Simulation summary

compound  space group  case  method  remark  result
quartz (silicon dioxide)  P3_221  Cu_i, spin-polarized, total moment 1 μB at charge state +2 and 0 μB at charge state +1, not the lowest-energy structure but a metastable one at charge state +1  HISS  one vibration describes it poorly; such values missed their lab check  mean number of phonons emitted (Huang–Rhys factor) on relaxing in charge state +2 from the charge +1 geometry 59; ħΩ (charge +2, +2/+1 configuration coordinate) 17 meV; mean number of phonons emitted (Huang–Rhys factor) on relaxing in charge state +1 from the charge +2 geometry 120; ħΩ (charge +1, +2/+1 configuration coordinate) 9 meV; PL FWHM (0 K, electron capture, initial charge +2) 0.50 eV; 0 K emission peak width (FWHM) for capture of a VBM hole by the +1 charge state 0.48 eV
monoclinic hafnium dioxide  P2_1/c  As_Hf, total spin moment of 0 μB in the -3 charge state and 1 μB in the -4 charge state  HISS  one charge is never the lowest (negative U); the same atoms are lower as another defect; a lower electronic state was found; it has rearranged away from the named sites; one vibration describes it poorly; from an extrapolated curve; such values missed their lab check  mean number of phonons emitted (Huang–Rhys factor) on relaxing in charge state -4 from the charge -3 geometry 130